DFT results

We ran r²SCAN+rVV10 on the (100) surface of CdZnGa4S8 [P-4] and found that its γ_surf is 0.9 J m⁻². We ran r2SCAN meta-GGA on the (311) surface of CaGdAl4 [F-43m] and found that its γ_surf is 1.1 J m⁻². When the (0001) surface of ZnAl4As4Se [R3m] is calculated with r²SCAN+rVV10, the γ_surf is 1.0 J m⁻². We ran r2SCAN meta-GGA on the (0001) surface of SrGaGeH [P3m1] (remark: may be polar) and found that its γ_surf is 0.7 J m⁻². When the (20-1) surface of AsTe2 [C2/m] is calculated with r²SCAN+D4, the γ_surf is 0.2 J m⁻². We ran GGA-PBEsol on the (121) surface of tungsten hemicarbide [Pbcn] and found that its γ_surf is 3.1 J m⁻². We ran r2SCAN meta-GGA on the (103) surface of AlV2O4 [Fd-3m] and found that its γ_surf is 1.9 J m⁻². We ran r2SCAN meta-GGA on the (001) surface of Mn3Pd7 [C2/m] and found that its γ_surf is 1.8 J m⁻². When the (120) surface of Sr2Au3Ge5 [Ibam] is calculated with r2SCAN meta-GGA, the γ_surf is 0.6 J m⁻². We ran r2SCAN meta-GGA on the (001) surface of Ag2GeO3 [P212121] and found that its γ_surf is 0.8 J m⁻². When the (011) surface of Zr24P8H [P2] is calculated with r²SCAN+rVV10, the γ_surf is 2.1 J m⁻². When the (010) surface of ZnBe2Te3 [Cc] is calculated with r2SCAN meta-GGA, the γ_surf is 0.4 J m⁻².